{"formula": "GaN (wurtzite), B content 2.08% of cation sites", "case": "stress-free, one quasi-random Ga47BN48 cell, lowest unconstrained path found for polarization reversal in 48 formula units", "xc": "HSE06 on r2SCAN+rVV10 geometries", "remark": "not checked against measurements", "switching barrier Eb [meV per formula unit]": 110.1}
{"formula": "polar o-ZrO₂ with 6.25% of the cations replaced by Ge", "case": "(111) film at +2% biaxial strain, one quasi-random Zr30Ge2O64 cell, uniform polarization reversal with oxygen crossing the cation planes, through Pbcm", "xc": "HSE06 on r2SCAN+rVV10 geometries", "remark": "not checked against measurements; the polar phase is strongly distorted", "switching barrier Eb [meV per formula unit]": 221.2}